DFT results

compound; space group; case; theory; remark; result; lab value
AlCoPtNi; Pmmm; -; MS2; -; "average DOS within approximately ±0.2 eV of the Fermi level 0.565 states/eV per atom; Fermi velocity averaged over the Fermi surface 3.232 10⁵ m/s; spin polarization P close to the Fermi level -63.02 %; largest single-site spin moment (m_max) 1.586 μ_B"; -
rock salt NaF; -; -; LDA; -; formation energy -2.88 eV per atom; formation enthalpy -573.6 kJ/mol (villiaumite, 298 K)
cubic perovskite LaFeO3; -; at 6 GPa; revPBE; doubtful; largest single-site spin moment (m_max) 2.458 μ_B; LaFeO3 (Pnma) at ambient pressure: ordered moment 4.6 μB (for Fe)
Pb2HfSnO6; R3m; -; SevenNet-l3i5 (machine-learned potential); without LO-TO splitting; maximum zone-center phonon frequency (no LO-TO splitting) 749 1/cm; -